Computed values

compound & space group & method & swelling on filling with Li [%] & mean voltage on filling with Li [V] & energy above rivals once filled with Li [meV per atom] & Li atoms taken up per formula unit & mean binding energy of Li in the voids [eV] \\
\hline
V$_{2}$NiO$_{6}$ & P-1, no. 2 & r2SCAN+U & 2.1 & 2.85 & 48 & 0.67 & 2.85 \\
V$_{2}$Si$_{4}$O$_{13}$ & C2, no. 5 & r2SCAN+U & -5.2 & 3.04 & 54 & 2 & 3.04 \\
V$_{5}$O$_{12}$ & P2$_{1}$/c, no. 14 & r2SCAN+U & -0.8 & 3.66 & 23 & 1 & 3.66 \\